{"formula": "third intermediate in the aqueous cleavage of the Si-N bond of SiF2-NH in the ring SiF2NH(SiH2NH) (a cluster model of silicon nitride) by H3PO4", "case": "3 further explicit waters, etchant at 1 mol/L, associative path; at this point: adduct", "xc": "ωB97M-V/SMD//B3LYP-D4", "Wiberg bond order between the central Si and the leaving N": 0.35, "partial charge on the central Si from IAO population analysis [e]": 1.96, "IAO partial charge of the leaving nitrogen atom [e]": -0.97, "Wiberg index of the Si–O bond just formed": 0.81}
{"formula": "α-alumina", "case": "nickel interstitial (Ni_i), total spin moment of 2 μB in the +2 charge state and 1 μB in the +1 charge state", "xc": "HISS", "remark": "such barriers missed their lab check, and real ones can be far lower", "Marcus barrier for electron capture in charge state +2 [eV]": 1.17, "classical activation energy for hole capture at charge +1, from the CC diagram [eV]": 2.09, "Marcus hole-capture barrier, q = +1 [eV]": 1.88}
{"formula": "otherwise bare InP(111)A-(2 × 2) surface", "case": "reaction H2(g) + CH3* → H* + CH4(g) (exchange with a surface group; the molecule's H atom bonds to the surface group's C atom, and the rest of the molecule stays on the surface) at a surface In atom, with an H-terminated P neighbour, 1.80 nm² supercell", "xc": "r2SCAN+rVV10", "Bader atomic charge Q(In) of the reacting atom in the transition-state structure [e]": 1.02, "Bader atomic charge Q(C) of the reacting atom in the transition-state structure [e]": -0.38}
{"formula": "amorphous InGaZnO4 with 6.9 OH groups/nm²", "case": "N atom (bonded to 2 C and Ga; accepting an H bond from O) of intact adsorbed Ga(NMe2)3, coverage 0.86 × 10¹⁴ cm⁻²", "xc": "HSE06 ΔSCF on r2SCAN+rVV10 geometries", "remark": "not checked against measurements; one small patch, and a learned potential made the glass; the surface is metastable, as it has a lower form; a bond of the surface opens", "core-level N 1s binding-energy shift (relative to N bonded to 2 C and Ga in gaseous Ga(NMe2)3) [eV]": -0.15}